First-principles data

| Compound | Symmetry | System | Theory | Zr Bader charge q (ground state) [e] | Zr Bader charge variation ΔQ with respect to the perfect lattice [e] |
|---|---|---|---|---|---|
| monoclinic ZrO2 | P21/c | Sb on Zr's site, charge +1, atom: Zr with 7 O at 2.04 to 2.26 Å, 3.9 Å from the defect | DFT (r2SCAN) | 2.67 | 0.01 |